atomic O on the hydroxylated monoclinic HfO2(001) surface carrying 7.6 bridging OH groups per nm², adsorbate loading of 0.95 per nm² | r2SCAN+rVV10 | surface deformation energy: 0.81 eV | E_int between the deformed adsorbate and surface: -3.14 eV | nonlocal dispersion contribution to the adsorption energy: -0.11 eV | ΔZPE_ads: 0.08 eV | maximum adsorbate vibrational wavenumber (harmonic approximation): 883 1/cm
W(NtBu)2(NMe2)2 adsorbed on bare Cu(111), undissociated, 0.67 molecules/nm² | r2SCAN+rVV10 | surface deformation energy: 0.48 eV | adsorbate preparation energy: 1.26 eV | E_int between the deformed adsorbate and surface: -3.52 eV | nonlocal dispersion contribution to the adsorption energy: -1.33 eV
MeSO3H adsorbed on Co(0001), with a full layer of H in fcc hollows, undissociated, 1.19 molecules/nm² | r2SCAN+rVV10 | surface deformation energy: 0.01 eV | adsorbate preparation energy: 0.02 eV | E_int between the deformed adsorbate and surface: -0.45 eV | nonlocal dispersion contribution to the adsorption energy: -0.27 eV
GaN(10-10) with one OH on each top Ga and one H on each top N, with adsorbed NH3, undissociated, 1.01 molecules/nm² | r2SCAN+rVV10 | surface deformation energy: 0.15 eV | adsorbate preparation energy: 0.00 eV | E_int between the deformed adsorbate and surface: -0.69 eV | nonlocal dispersion contribution to the adsorption energy: -0.11 eV | ΔZPE_ads: 0.08 eV | maximum adsorbate vibrational wavenumber (harmonic approximation): 3575 1/cm
InCl3 adsorbed at a hydroxylated β-Ga2O3(010) surface with 5.8 singly coordinated and 5.8 bridging OH per nm², undissociated, 0.73 molecules/nm² | r2SCAN+rVV10 | surface deformation energy: 1.29 eV | adsorbate preparation energy: 1.38 eV | E_int between the deformed adsorbate and surface: -5.40 eV | nonlocal dispersion contribution to the adsorption energy: -0.54 eV | ΔZPE_ads: 0.03 eV | maximum adsorbate vibrational wavenumber (harmonic approximation): 356 1/cm
CH4 at the mono-H-terminated Si(110) surface, one H per topmost Si, undissociated, 0.80 molecules/nm² | r2SCAN+rVV10 | surface deformation energy: 0.00 eV | adsorbate preparation energy: 0.00 eV | E_int between the deformed adsorbate and surface: -0.10 eV | nonlocal dispersion contribution to the adsorption energy: -0.07 eV | ΔZPE_ads: 0.02 eV | maximum adsorbate vibrational wavenumber (harmonic approximation): 3145 1/cm
O3 adsorbed on 4H-SiC(0001), with one OH on each top Si atom, coverage 1.02 per nm², intact | r2SCAN+rVV10 (remark: the gap nearly closes, so it's sensitive to the cell and method; an idealized termination) | surface deformation energy: 0.05 eV | adsorbate preparation energy: 0.00 eV | E_int between the deformed adsorbate and surface: -0.32 eV | nonlocal dispersion contribution to the adsorption energy: -0.13 eV | ΔZPE_ads: 0.02 eV | maximum adsorbate vibrational wavenumber (harmonic approximation): 1172 1/cm
Si(OEt)4 adsorbed on Mo(110), with half a layer of O in threefold hollows (2×1), undissociated, 0.89 molecules/nm² | r2SCAN+rVV10 (remark: at best metastable, as a reacted form is lower in r2SCAN+rVV10) | surface deformation energy: 0.11 eV | adsorbate preparation energy: 0.42 eV | E_int between the deformed adsorbate and surface: -2.20 eV | nonlocal dispersion contribution to the adsorption energy: -1.09 eV
HCHO-adsorbed α-quartz SiO2 (0001) surface, 9.7 geminal silanol groups/nm², undissociated, 0.70 molecules/nm² | r2SCAN+rVV10 (remark: at best metastable, as a reacted form is lower in r2SCAN+rVV10) | surface deformation energy: 0.19 eV | adsorbate preparation energy: 0.01 eV | E_int between the deformed adsorbate and surface: -0.59 eV | nonlocal dispersion contribution to the adsorption energy: -0.12 eV | ΔZPE_ads: 0.06 eV | maximum adsorbate vibrational wavenumber (harmonic approximation): 2998 1/cm
SiH2I2 adsorbed on OH-terminated amorphous Al2O3 (7.2 OH nm⁻²), undissociated, 0.90 molecules/nm² | r2SCAN+rVV10 (remark: partly dissociated, with a bond stretched by over 18%; one small patch, and a learned potential made the glass; the surface is metastable, as it has a lower form; a bond of the surface opens) | surface deformation energy: 0.68 eV | adsorbate preparation energy: 1.75 eV | E_int between the deformed adsorbate and surface: -3.79 eV | nonlocal dispersion contribution to the adsorption energy: -0.43 eV | ΔZPE_ads: 0.04 eV | maximum adsorbate vibrational wavenumber (harmonic approximation): 2301 1/cm
O2 adsorbed on bare Ir(111), coverage 0.98 per nm², intact | r2SCAN+rVV10 | surface deformation energy: 0.24 eV | adsorbate preparation energy: 0.88 eV | E_int between the deformed adsorbate and surface: -2.48 eV | nonlocal dispersion contribution to the adsorption energy: -0.19 eV | ΔZPE_ads: 0.05 eV | maximum adsorbate vibrational wavenumber (harmonic approximation): 778 1/cm
BCl3 adsorbed on hydroxylated bixbyite In2O3(111), with 3.4 bridging OH per nm², coverage 0.56 per nm², intact | r2SCAN+rVV10 | surface deformation energy: 0.78 eV | adsorbate preparation energy: 2.18 eV | E_int between the deformed adsorbate and surface: -5.45 eV | nonlocal dispersion contribution to the adsorption energy: -0.39 eV | ΔZPE_ads: 0.03 eV | maximum adsorbate vibrational wavenumber (harmonic approximation): 1021 1/cm
HNMe2 adsorbed on fluorinated rutile TiO2(110), with 5.2 terminal F and 5.2 bridging F per nm², undissociated, 0.87 molecules/nm² | r2SCAN+rVV10 (remark: the surface is metastable, as it has a lower form) | surface deformation energy: 1.17 eV | adsorbate preparation energy: 0.08 eV | E_int between the deformed adsorbate and surface: -2.15 eV | nonlocal dispersion contribution to the adsorption energy: -0.32 eV
HNMe2 adsorbed on bare Ta(110), undissociated, 0.81 molecules/nm² | r2SCAN+rVV10 | surface deformation energy: 0.29 eV | adsorbate preparation energy: 0.04 eV | E_int between the deformed adsorbate and surface: -1.77 eV | nonlocal dispersion contribution to the adsorption energy: -0.31 eV
benzotriazole adsorbed on amorphous Si2N2O with 1.7 NH2, 3.4 OH and 3.4 NH per nm², undissociated, 0.85 molecules/nm² | r2SCAN+rVV10 (remark: one small patch, and a learned potential made the glass; the surface is metastable, as it has a lower form) | surface deformation energy: 0.13 eV | adsorbate preparation energy: 0.05 eV | E_int between the deformed adsorbate and surface: -1.25 eV | nonlocal dispersion contribution to the adsorption energy: -0.41 eV
CF3COOH adsorbed on Si0.5Ge0.5(100)-(2×1), with one H on each dimer atom, coverage 0.82 per nm², intact | r2SCAN+rVV10 (remark: one random arrangement of the alloy; at best metastable, as a reacted form is lower in r2SCAN+rVV10) | surface deformation energy: 0.02 eV | adsorbate preparation energy: 0.02 eV | E_int between the deformed adsorbate and surface: -0.42 eV | nonlocal dispersion contribution to the adsorption energy: -0.24 eV
SiCl4 adsorbed on bare CoSi2(111), ending in a Si-Co-Si trilayer, coverage 0.91 per nm², intact | r2SCAN+rVV10 (remark: at best metastable, as a reacted form is lower in r2SCAN+rVV10) | surface deformation energy: 0.00 eV | adsorbate preparation energy: 0.00 eV | E_int between the deformed adsorbate and surface: -0.41 eV | nonlocal dispersion contribution to the adsorption energy: -0.31 eV | ΔZPE_ads: 0.01 eV | maximum adsorbate vibrational wavenumber (harmonic approximation): 615 1/cm
adsorbed atomic Br on substrate-free monolayer MoS2, adsorbate loading of 0.72 per nm² | r2SCAN+rVV10 | surface deformation energy: 0.01 eV | E_int between the deformed adsorbate and surface: -0.73 eV | nonlocal dispersion contribution to the adsorption energy: -0.15 eV | ΔZPE_ads: 0.01 eV
atomic H adsorbed on TiN(111), with a full layer of F in the places of the next N, adsorbate loading of 1.08 per nm² | r2SCAN+rVV10 (remark: an idealized termination; a bond of the surface opens) | surface deformation energy: 1.09 eV | E_int between the deformed adsorbate and surface: -2.55 eV | nonlocal dispersion contribution to the adsorption energy: -0.05 eV | ΔZPE_ads: 0.23 eV | maximum adsorbate vibrational wavenumber (harmonic approximation): 1603 1/cm
Mo(NtBu)2(NMe2)2 adsorbed on β-Si3N4(0001) with 6.0 F and 6.0 NH per nm², undissociated, 0.67 molecules/nm² | r2SCAN+rVV10 | surface deformation energy: 0.01 eV | adsorbate preparation energy: 0.04 eV | E_int between the deformed adsorbate and surface: -0.80 eV | nonlocal dispersion contribution to the adsorption energy: -0.65 eV
adsorbed OH on bare W(110), undissociated, 0.88 molecules/nm² | r2SCAN+rVV10 | surface deformation energy: 0.12 eV | adsorbate preparation energy: 0.01 eV | E_int between the deformed adsorbate and surface: -4.55 eV | nonlocal dispersion contribution to the adsorption energy: -0.15 eV | ΔZPE_ads: 0.14 eV | maximum adsorbate vibrational wavenumber (harmonic approximation): 3759 1/cm
SiH3 adsorbed on bare Ru(0001), coverage 0.99 per nm², intact | r2SCAN+rVV10 (remark: at best metastable, as a reacted form is lower in r2SCAN+rVV10) | surface deformation energy: 0.22 eV | adsorbate preparation energy: 1.47 eV | E_int between the deformed adsorbate and surface: -5.44 eV | nonlocal dispersion contribution to the adsorption energy: -0.30 eV | ΔZPE_ads: -0.07 eV | maximum adsorbate vibrational wavenumber (harmonic approximation): 1557 1/cm
adsorbed CHF3 on bare Rh(111), undissociated, 1.01 molecules/nm² | r2SCAN+rVV10 | surface deformation energy: 0.00 eV | adsorbate preparation energy: 0.00 eV | E_int between the deformed adsorbate and surface: -0.30 eV | nonlocal dispersion contribution to the adsorption energy: -0.20 eV | ΔZPE_ads: 0.01 eV | maximum adsorbate vibrational wavenumber (harmonic approximation): 3047 1/cm
SiMe4 adsorbed on fluorinated monoclinic ZrO2(-111), with 18.0 F per nm², coverage 0.75 per nm², intact | r2SCAN+rVV10 (remark: the surface is metastable, as it has a lower form) | surface deformation energy: 0.06 eV | adsorbate preparation energy: 0.03 eV | E_int between the deformed adsorbate and surface: -0.52 eV | nonlocal dispersion contribution to the adsorption energy: -0.33 eV
Mo(NMe2)4 adsorbed on bare β-Mo2N(001), undissociated, 0.69 molecules/nm² | r2SCAN+rVV10 (remark: the surface is metastable, as it has a lower form) | surface deformation energy: 1.00 eV | adsorbate preparation energy: 4.36 eV | E_int between the deformed adsorbate and surface: -9.66 eV | nonlocal dispersion contribution to the adsorption energy: -1.43 eV
atomic oxygen adsorbed on the Ge(100)-(2×1) surface with one OH and one H per dimer, all OH groups on the same side of the dimer row, adsorbate loading of 0.78 per nm² | r2SCAN+rVV10 (remark: a bond of the surface opens) | surface deformation energy: 0.90 eV | E_int between the deformed adsorbate and surface: -6.46 eV | nonlocal dispersion contribution to the adsorption energy: -0.07 eV | ΔZPE_ads: 0.08 eV | maximum adsorbate vibrational wavenumber (harmonic approximation): 785 1/cm
AlMe3 adsorbed on bare hexagonal La2O3(0001), undissociated, 0.83 molecules/nm² | r2SCAN+rVV10 | surface deformation energy: 0.22 eV | adsorbate preparation energy: 0.46 eV | E_int between the deformed adsorbate and surface: -3.23 eV | nonlocal dispersion contribution to the adsorption energy: -0.41 eV
TMA on the clean GaSb(110) surface, undissociated, 0.63 molecules/nm² | r2SCAN+rVV10 | surface deformation energy: 0.51 eV | adsorbate preparation energy: 2.33 eV | E_int between the deformed adsorbate and surface: -3.88 eV | nonlocal dispersion contribution to the adsorption energy: -0.35 eV